Calculated properties

Calculations on a two-dimensional structure of ordered Hf0.75Ti0.25Se2 with GGA-PBE yield a cell length a of 7.445 Å and a thickness between the outermost atoms of 3.189 Å.
With DFT-LDA, we obtain for the (110) surface plane of rock-salt lead sulphide (film 10.6 angstroms in thickness) an E_surf of 0.6 J/m2.
With PBE+D3(BJ), we obtain for a neutral S vacancy (site 1 of 8) in HfSn3S8 (space group Cm) (24-atom cell, from the pure elements) a defect formation energy of 1.8 eV.
With SevenNet-l3i5 (machine-learned potential), we obtain for a Re dopant on a Ta site in AgS3Ta (space group No. 63) (1 out of 6) a ΔE_sub of 2.8 eV.
With r²SCAN, we obtain for CN2Nb2W (space group No. 38) a density of states within about 0.2 eV of the Fermi energy of 0.153 states/eV per atom.
With DFT-LDA, we obtain for a two-dimensional structure of beta-indium(II) selenide (space group No. 194) (2 ML) a cleavage energy E_cl of 0.2 J/m2.
With GLLB-SC, we obtain for bismuth selenide chloride (space group No. 62) a theoretical band-gap energy of 2.8 eV.
Calculations on a two-dimensional structure of Bi2Pd (space group No. 139) (4 ML) with PBE+D3(BJ) yield a cleavage energy E_cl of 1.1 J/m2.
Calculations on a neutral Si-on-N antisite defect (site 8 of 8) in ordered Ge0.5Si2.5N4 (space group No. 6) (28-site supercell, all Δμ = 0 relative to the elemental phases) with GGA-PBEsol yield a defect formation energy of 8.4 eV.
Calculations on the (100) surface plane of Se4TaV (space group No. 65) (film 8.7 angstroms in thickness) with GGA-PBE yield a net spin moment of 0.3 μB/atom.
With LAK, we obtain for Al4GeO8 (space group C2/m) (remark: doubtful: it includes the strain energy of another functional's geometry) a formation energy of -3.0 eV per atom.
With GGA-PBEsol, we obtain for HfTiSi4 (space group F222) a density of states within about 0.4 eV of the Fermi energy of 0.352 states/eV per atom.